Computed values

With RPBE//rev-vdW-DF2, we obtain for the reaction Rh(CH2CHCH2)3* + O* → Rh(CH2CHCH2)2(CH2CHCH)* + OH* on the Rh(211) surface an energy barrier measured from the isolated adsorbed reactants of 1.44 eV.

Calculations on the reaction NH3* + I* → NH2* + HI* on Hf/N-terminated HfN(100) with optB88-vdW//rev-vdW-DF2 (remark: the same calculation in rev-vdW-DF2 missed its lab check; the program warned about an electronic state; a lower path, on which other bonds change too, may exist; freeing the products takes more than this barrier; a lower minimum lies just before the saddle; probably too high; only an estimate, as no saddle converged; a reactant or product has no intact minimum) yield an energy barrier measured from the isolated adsorbed reactants of 2.01 eV.

Calculations on the reaction Ru(acac)* + H* → Ru* + Hacac* on Ru(10-11) (Hacac: acetylacetone (enol), acac: acetylacetonate) with optB88-vdW//rev-vdW-DF2 (remark: the same calculation in rev-vdW-DF2 missed its lab check; close to its periodic image, so may depend on the cell's size; the saddle is only one stage's, and another may be higher; DFT didn't follow the whole path) yield an energy barrier measured from the isolated adsorbed reactants of 1.62 eV.

With optB88-vdW//rev-vdW-DF2, we obtain for the reaction Ir(Me-amd)* + O* → Ir(CH3NC(CH3)NCH2)* + OH* on Ir(111) (Me-amd: N,N'-dimethylacetamidinate) (remark: the same calculation in rev-vdW-DF2 missed its lab check) an energy barrier measured from the isolated adsorbed reactants of 1.36 eV.

Calculations on the reaction MoCl5* + Si* → MoCl4* + SiCl* on Mo(110) precovered with 10.7 Si per nm² (1.12 nm² cell) with r2SCAN+rVV10//rev-vdW-DF2 (remark: the same calculation in rev-vdW-DF2 missed its lab check on clean surfaces' barriers; an adsorbed state may be short-lived; it may split as it lands; the saddle has no imaginary mode on a rigid slab; the barrier may be too low, as DFT didn't follow the whole path; DFT didn't follow the whole path) yield an energy barrier measured from the isolated adsorbed reactants of 1.23 eV.

With RPBE//rev-vdW-DF2, we obtain for Al(N(CH3)2)2* + Ta(CH3)3Cl2* → Al(N(CH3)2)2Cl* + Ta(CH3)3Cl* on the Al-terminated Al3Ta(110) surface (remark: an adsorbed state has a lower form, perhaps behind a barrier; the program warned about an electronic state; a lower minimum lies just before the saddle) an energy barrier measured from the isolated adsorbed reactants of 0.30 eV.

Calculations on the reaction NH3* + F* → NH2* + HF* on Al-terminated Al3Ti(110) with rev-vdW-DF2 (remark: this method missed its lab check; a lower minimum lies just before the saddle) yield an energy barrier measured from the isolated adsorbed reactants of 1.44 eV.

With optB88-vdW//rev-vdW-DF2, we obtain for the reaction HCl* + O* → OH* + Cl* on Si-terminated C54-TiSi2(111) (remark: the same calculation in rev-vdW-DF2 missed its lab check; a lower minimum lies just before the saddle; the top lies below the separated reactants or products) an energy barrier measured from the isolated adsorbed reactants of -0.03 eV.

With RPBE//rev-vdW-DF2, we obtain for the surface step WCl5* + H* ⟶ WCl4* + HCl* on tetragonal WSi2(112) terminated by Si (remark: close to its periodic image, so may depend on the cell's size; only an estimate, as no saddle converged; a reactant or product has no intact minimum) an energy barrier measured from the isolated adsorbed reactants of 2.28 eV.

With rev-vdW-DF2, we obtain for the surface reaction RuCl2(CO)3* + AlCl3* ⟶ RuCl(CO)3* + AlCl4* on the Al-terminated RuAl(100) slab (remark: this method missed its lab check; only an estimate, as no saddle converged) an energy barrier measured from the isolated adsorbed reactants of 0.20 eV.

Calculations on the reaction WO2Cl2* + Al* → WO2Cl* + AlCl* on W(110) with r2SCAN+rVV10//rev-vdW-DF2 (remark: the same calculation in rev-vdW-DF2 missed its lab check; a pose with a barely broken bond is lower; the barrier may be too low, as DFT didn't follow the whole path) yield an energy barrier measured from the isolated adsorbed reactants of 0.35 eV.

With optB88-vdW//rev-vdW-DF2, we obtain for the reaction Al(CH3)* + H* → Al* + CH4* on Al/Sc-terminated Al3Sc(111) (remark: the same calculation in rev-vdW-DF2 missed its lab check) an energy barrier measured from the isolated adsorbed reactants of 2.15 eV.

Calculations on the elementary step HI* + O* → OH* + I* on NiSi(111) with mixed Ni/Si termination with optB88-vdW//rev-vdW-DF2 (remark: the same calculation in rev-vdW-DF2 missed its lab check) yield an energy barrier measured from the isolated adsorbed reactants of 0.09 eV.

With r2SCAN+rVV10//rev-vdW-DF2, we obtain for the reaction Ni(dmap)2* + H* → Ni(dmap)* + Hdmap* on Al/Ni-terminated NiAl(110) (Hdmap: 1-dimethylamino-2-propanol, dmap: 1-dimethylamino-2-propoxide) (remark: the same calculation in rev-vdW-DF2 missed its lab check; a lower path, on which other bonds change too, may exist; only an estimate, as no saddle converged) an energy barrier measured from the isolated adsorbed reactants of 1.07 eV.

Calculations on the NH2* + O* → NH* + OH* step on the (110) surface of RhAl with mixed Al/Rh termination with r2SCAN+rVV10//rev-vdW-DF2 (remark: the same calculation in rev-vdW-DF2 missed its lab check) yield an energy barrier measured from the isolated adsorbed reactants of 1.15 eV.

With r2SCAN+rVV10//rev-vdW-DF2, we obtain for the reaction Me-amd* + CH3CH2OH* → HMe-amd* + CH3CH2O* on Ni(111) (HMe-amd: N,N'-dimethylacetamidine, Me-amd: N,N'-dimethylacetamidinate) (remark: the same calculation in rev-vdW-DF2 missed its lab check) an energy barrier measured from the isolated adsorbed reactants of 0.32 eV.

With rev-vdW-DF2, we obtain for the reaction IrCl3* + H* → IrCl2* + HCl* on Si-terminated IrSi(011) (axes b < a < c) (remark: this method missed its lab check; a bond is so stretched that an adsorbate may be little more than its pieces; a lower path, on which other bonds change too, may exist) an energy barrier measured from the isolated adsorbed reactants of 1.06 eV.

Calculations on the reaction CH3NCH* + O* → CH3NC* + OH* on the Cu(111) surface with RPBE//rev-vdW-DF2 yield an energy barrier measured from the isolated adsorbed reactants of 0.45 eV.

Calculations on the reaction TaI5* + SiI3* → TaI4* + SiI4* on Si-terminated TaSi2(10-12) with r2SCAN+rVV10//rev-vdW-DF2 (remark: the same calculation in rev-vdW-DF2 missed its lab check; close to its periodic image, so may depend on the cell's size; a lower path, on which other bonds change too, may exist; the barrier may be far too high, as the path may not begin at the reactant's lowest pose; further bonds break past the saddle) yield an energy barrier measured from the isolated adsorbed reactants of 0.87 eV.

Calculations on the step Ti(CH3)* + H* → Ti* + CH4* on the N/Ti-terminated TiN(100) surface with RPBE//rev-vdW-DF2 (remark: the saddle is only one stage's, and another may be higher; a lower minimum lies just before the saddle; DFT didn't follow the whole path) yield an energy barrier measured from the isolated adsorbed reactants of 0.07 eV.

With rev-vdW-DF2, we obtain for the reaction AlH3Cl* + Cu* → AlH2Cl* + CuH* on Al-terminated θ-CuAl2(001) (remark: this method missed its lab check; the surface itself rearranges; the saddle has no imaginary mode on a rigid slab) an energy barrier measured from the isolated adsorbed reactants of 0.26 eV.

Calculations on the reaction CH3N(CH2)CHCN(CH3)CH3* + O* → CH3N(CH)CHCN(CH3)CH3* + OH* on Co(0001) with r2SCAN+rVV10//rev-vdW-DF2 (remark: the same calculation in rev-vdW-DF2 missed its lab check; its magnetic state may differ from rev-vdW-DF2's) yield an energy barrier measured from the isolated adsorbed reactants of 1.19 eV.

Calculations on the elementary step Al(N(CH3)2)2* + TiI4* → Al(N(CH3)2)2I* + TiI3* on γ-TiAl(110) with Al termination with r2SCAN+rVV10//rev-vdW-DF2 (remark: the same calculation in rev-vdW-DF2 missed its lab check; the energy of spin polarization is rev-vdW-DF2's; an adsorbed state has a lower form, perhaps behind a barrier; the program warned about an electronic state; close to its periodic image, so may depend on the cell's size; a lower minimum lies just before the saddle; the slab's lower magnetic state isn't used; the top lies below the separated reactants or products) yield an energy barrier measured from the isolated adsorbed reactants of -1.47 eV.

With r2SCAN+rVV10//rev-vdW-DF2, we obtain for MoBr4* + Si* → MoBr3* + SiBr* on Si-terminated Mo3Si(110) (remark: the same calculation in rev-vdW-DF2 missed its lab check; the saddle has no imaginary mode on a rigid slab; the barrier may be too low, as DFT didn't follow the whole path) an energy barrier measured from the isolated adsorbed reactants of 0.53 eV.